DFT results

PBE predicts that a thin (110)-oriented layer of CoFe (thickness of about 10 Å, with substitution of the outermost Fe by Ag) has a magnetization M of 1.62 μB per atom.
HSE03 predicts that a free-standing 2D crystal of monoclinic CrCl<sub>3</sub> (1L) has a magnetization M of 0.75 μB per atom.
WC gives Mn2CoNi (P4/mmm) a magnetization M of 2.16 μB per atom.
MS2 gives a free-standing 2D crystal of Cr<sub>2</sub>Cl<sub>3</sub>Br<sub>3</sub> (R3, no. 146) (2-layer) a magnetization M of 0.75 μB per atom.